Calculated properties

A neutral Sb vacancy (V_Sb) in Ba7BiSb2O2 (space group I4/mmm, No. 139) (supercell size: 24 atoms, reference: pure elements) was studied in DFT-r2SCAN, where its defect formation energy equals 4.39 eV.

Within r²SCAN+D3(BJ)-ATM, neutral S on the In site (S_In) (next to 1 Ga and 3 Se) in a sheet of In3GaSe3S (supercell size: 32 atoms, reference: pure elements) (remark: doubtful: it includes the strain energy of another functional's geometry) is found to have a defect formation energy of 2.53 eV.

Neutral Si on the Rh site (Si_Rh) (11-fold site) in NbRh5Si (space group P4/mmm, No. 123) (supercell size: 28 atoms, reference: pure elements) was studied in DFT-r2SCAN, where its defect formation energy equals -0.27 eV.

Within PET-OMat-S (machine-learned potential), a neutral C vacancy (site 1 of 2) in TaNb2CN2 (space group P3m1) (48-atom cell, from the pure elements) is found to have a defect formation energy of 1.06 eV.

Within SevenNet-l3i5 (machine-learned potential), neutral Cd on the Zn site (Cd_Zn) (site 2 of 2) in MgCdZn4O6 (space group P3, No. 143) (supercell size: 36 atoms, reference: pure elements) is found to have a defect formation energy of 1.28 eV.

Within r²SCAN+SOC, a neutral Te vacancy (V_Te) (site 1 of 2) in Y6SbTe3S2 (space group C2/m, No. 12) (supercell size: 36 atoms, reference: pure elements) (remark: doubtful: it includes the strain energy of another functional's geometry) is found to have a defect formation energy of 3.87 eV.

Within PET-OMAD-S (machine-learned potential), neutral Nb on the Zr site (Nb_Zr) in Hf2ZrNbN4 (space group Pmm2, No. 25) (supercell size: 32 atoms, reference: pure elements) is found to have a defect formation energy of 1.57 eV.

Within DFT-r2SCAN, a neutral I vacancy (site 3 of 4) in I (space group C2) (24-atom cell, from the pure elements) (remark: doubtful: it includes the strain energy of another functional's geometry) is found to have a defect formation energy of 0.65 eV.

Within OFR2, a neutral Ti-on-Mo antisite in TiMoCN (space group P-3m1) (32-atom cell, from the pure elements) (remark: doubtful: it includes the strain energy of another functional's geometry) is found to have a defect formation energy of -1.13 eV.

A neutral P vacancy (site 1 of 2) in TaWMo4P6 (space group P1) (36-atom cell, from the pure elements) was studied in PET-OMat-S (machine-learned potential), where its defect formation energy equals 3.01 eV.

Within DFT-r2SCAN, neutral Ca on the Ba site (Ca_Ba) in BaCaIrGa (space group R3m, No. 160) (supercell size: 28 atoms, reference: pure elements) is found to have a defect formation energy of -0.14 eV.

Within DFT-HSE06, a neutral S vacancy (next to 1 Hg and 3 Zn) in CdHg2Zn3S6 (space group P3m1) (48-atom cell, from the pure elements) (remark: doubtful: it includes the strain energy of another functional's geometry) is found to have a defect formation energy of 2.29 eV.

A neutral Ag vacancy (V_Ag) (site 3 of 3) in MgSc4Ag5 (space group P4/mmm, No. 123) (supercell size: 40 atoms, reference: pure elements) was studied in DFT-r2SCAN, where its defect formation energy equals 1.46 eV.

A neutral H interstitial defect (H_i) in Ti3TaC2N2 (space group R-3m, No. 166) (supercell size: 32 atoms, reference: pure elements) was studied in DFT-PBEsol, where its defect formation energy equals 1.52 eV.

The neutral Ba self-interstitial (Ba_i) in Ba2IrO6 (space group Fm-3m, No. 225) (supercell size: 72 atoms, reference: pure elements) was studied in BEEF-vdW (remark: doubtful: it includes the strain energy of another functional's geometry), where its defect formation energy equals -3.95 eV.

Neutral Se on the Pt site (Se_Pt) in TiPtS2Se2 (space group Pm, No. 6) (supercell size: 24 atoms, reference: pure elements) was studied in DFT (LDA) (remark: doubtful: it includes the strain energy of another functional's geometry), where its defect formation energy equals 1.70 eV.

Within DFT-PBEsol, a neutral O vacancy in BaH4O2Br2 (space group C2/c) (36-atom cell, from the pure elements) is found to have a defect formation energy of 3.57 eV.

Within DFT-HSE06, a neutral vanadium vacancy (Vac_V) (next to 3 Cr, 7 Mn and 4 V) in V4Cr2Mn3 (space group P-3m1, No. 164) (supercell size: 36 atoms, reference: pure elements) (remark: doubtful: it includes the strain energy of another functional's geometry) is found to have a defect formation energy of 4.29 eV.

Neutral C on the N site (C_N) (site 2 of 2) in Nb8CN3 (space group P-3m1, No. 164) (supercell size: 48 atoms, reference: pure elements) was studied in DFT-r2SCAN, where its defect formation energy equals 0.73 eV.

Neutral As on the N site (As_N) in In4NP2As (space group Pm, No. 6) (supercell size: 32 atoms, reference: pure elements) was studied in DFT-PBEsol, where its defect formation energy equals -1.48 eV.

The neutral Sc self-interstitial (Sc_i) in Sc6Sn2N (space group Fm-3m, No. 225) (supercell size: 36 atoms, reference: pure elements) was studied in DFT-HSE06 (remark: doubtful: it includes the strain energy of another functional's geometry), where its defect formation energy equals 4.49 eV.

Within DFT (LDA), a neutral S vacancy (V_S) (site 2 of 4) in ZrWMo2S8 (space group P-6m2, No. 187) (supercell size: 36 atoms, reference: pure elements) (remark: doubtful: it includes the strain energy of another functional's geometry) is found to have a defect formation energy of 4.41 eV.

Within DFT-r2SCAN, a neutral Sr vacancy (V_Sr) in SrRh2Sn2 (space group P4/nmm, No. 129) (supercell size: 30 atoms, reference: pure elements) is found to have a defect formation energy of 3.52 eV.

The neutral vacancy (V_Ru) in Ru (supercell size: 36 atoms, reference: pure elements) was studied in SevenNet-l3i5 (machine-learned potential), where its defect formation energy equals 1.61 eV.